DFT results

clean Ru(0001) surface, reaction HfCpCl3 → Hf(C5H5)Cl2* + Cl* (HfCpCl3 = trichloro(cyclopentadienyl)hafnium), simulation cell cross-section 1.01 nm²
functional: r²SCAN+rVV10
Bader charge of the reacting Ru atom at the transition state: -0.12 e
Bader charge of the reacting Hf atom at the transition state: 1.99 e
Bader charge of the reacting Cl atom at the transition state: -0.54 e